Calculated properties

Pb3Se2Te [Immm, orthorhombic], neutral Te vacancy, 30-atom simulation cell | PBE0@PBE | computed energy separation between the highest filled and lowest empty states 1.117 eV
ZrTiTe3Se, 2D sheet | r2SCAN+SOC (remark: doubtful: it includes the strain energy of another functional's geometry) | enthalpy of mixing from the two-dimensional end members ZrTiSe4 and ZrTiTe4 of the same structure type 2.689 meV per atom
Fe7Ru [P-6m2], Mo substituting for Fe (site 3 of 3), 1 in 21 | LDA (remark: doubtful) | DOS within ~0.4 eV of E_F 1.250 states/eV per atom
MgZnSe2 [P3m1, trigonal], Cd-on-Zn substitution, sublattice concentration 1/9 | HSE06@PBE | computed largest energy gap near the Fermi level 2.687 eV | computed energy separation between the highest filled and lowest empty states 2.687 eV